DFT results

formula, symmetry, method, result
K2ZrH6, Ama2, r2SCAN, avg. Bader vol. (K) 20.1 Å^3; avg. Bader vol. (Zr) 13.2 Å^3; avg. Bader vol. (H) 10.9 Å^3
r-boron monosulfide, -, r²SCAN+rVV10, avg. Bader vol. (B) 5.1 Å^3; avg. Bader vol. (S) 22.4 Å^3
Sc8GaS4, I4/m, r2SCAN, avg. Bader vol. (Sc) 15.6 Å^3; avg. Bader vol. (Ga) 37.6 Å^3; avg. Bader vol. (S) 24.6 Å^3
CrRh5Zn2, I4/mmm, r2SCAN, avg. Bader vol. (Cr) 9.6 Å^3; avg. Bader vol. (Rh) 15.3 Å^3; avg. Bader vol. (Zn) 10.8 Å^3